Calculated properties

Within ωB97M-V/SMD//B3LYP-D4, the aqueous cleavage of the Ge-Sn bond of GeF3-SnH3 (a cluster model of GeSn) by OH⁻ (3 further explicit waters, etchant at 1 mol/L, associative path) (remark: this method missed its lab check; no saddle was found, so a constrained structure stands in for it) is found to have a free energy of TS1 (Ge–O formation with H transfer) relative to the isolated reactants at 25 °C of 38.9 kJ/mol.
the aqueous Si(SiH₃)₃–Cl + H2O reaction (Si–Cl cleavage, cluster model of Si following a halogen etch) (3 further explicit waters, in pure water, associative path) was studied in DLPNO-CCSD(T)/CBS//B3LYP-D4 plus ωB97M-V/SMD solvation (remark: this method missed its lab check; no saddle was found, so a constrained structure stands in for it), where its free energy of the Si–O bond-forming transition state TS1 relative to the isolated reactants at 25 °C equals 26.9 kJ/mol.
Within ωB97M-V/C-PCM//B3LYP-D4, the aqueous oxidation of the Si-C bond of SiF3-CH3 (a cluster model of a low-k organosilicate) by HO2⁻ (3 further explicit waters, etchant at 1 mol/L, multistep oxidation) (remark: this method missed its lab check; no saddle was found, so a constrained structure stands in for it; in ωB97M-V/SMD it lies below a neighboring minimum, so is no barrier from that side; a structure keeps a stray imaginary mode) is found to have a free energy of the Si–O bond-forming transition state TS1 relative to the isolated reactants at 25 °C of 25.1 kJ/mol.
the splitting of the germanium–hydrogen bond of GeH(SiH₃)F–H (a cluster mimicking SiGe) by HF dissolved in water (3 further explicit waters, etchant at 1 mol/L, associative path) was studied in ωB97M-V/SMD//B3LYP-D4 (remark: this method missed its lab check; in ωB97M-V/SMD it lies below a neighboring minimum, so is no barrier from that side), where its first transition-state Gibbs energy referenced to infinitely separated reactants (germanium–fluorine bond formation and 2 hydrogen transfers, 25 °C) equals 38.2 kJ/mol.